DFT-r2SCAN run on Heusler Co2ZrSn (Fm-3m), (110) surface finished: surface formation energy = 1.9 J m-2
HSE06+D3 run on AgInTeSe (I212121) finished: mean atomic volume = 30 A^3/atom
DFT-r2SCAN run on orthorhombic scandium tungsten silicide ScWSi (Pnma), (210) surface plane, slab: large finished: r²SCAN ΔE_ads(O) = -2.43 eV
the study of doping limits (r2SCAN, against HSE06's band edges) run on CaSc2O4 (Pnma) finished: EC − EF at the n-type doping limit = -0.03 eV, VBM-referenced Fermi energy at the hole-doping limit = 0.65 eV
r2SCAN+rVV10 run on trigonal Mg₃Sb₂ finished: ε_static (point-charge screening) = 25.2
r2SCAN+U run on Bi2CuO4 (P4/ncc) finished: incompressibility = 61 GPa
DFT-HSE06 run on MgGa2GeN4 (Pmn21) finished: theoretical lowest direct bandgap = 3.63 eV, theoretical Eg^SOC = 3.63 eV
DFT-r2SCAN run on K6PdPb2 (R-3m) finished: net magnetization = 0.0 μ_B/atom